Calculated properties

Task: estimate the GGA-PBE result for GeSi3O8 (space group C2/m) (+1% biaxial strain in the (001) plane).
Answer: calculated Eg (direct) 3.550 eV

Q: What does GGA-PBEsol give for In3P2As (space group P3m1)?
A: The calculated Eg (direct) is 0.147 eV.